r2SCAN gives tetragonal AgFSrTe(1 0 1) surface in P4/nmm (Sr termination above AgF, from the bulk band edges) an ionization potential of 3.41 eV.
r2SCAN predicts that monoclinic C6CoCs2N6Rb(0 0 1) surface in P2_1/c (half a plane of Cs2N2 termination above C, from the bulk band edges) has an ionization potential of 6.53 eV.
HSE06 predicts that rhombohedral Cl18K2Nb6Sr(0001) surface in R-3 (half a plane of Sr termination above KCl3, from the bulk band edges) has an ionization potential of 5.24 eV.
HSE06 gives monoclinic CsOH·3H2O(1 0 0) surface in P2_1/c (half a plane of H termination above half a plane of O, half a plane of H and 2 H, from the bulk band edges) an ionization potential of 7.61 eV.